Computed values

CHf3Sn (Cmcm)
functional: r²SCAN, from the Fermi surface
average plasma frequency: 3.89 eV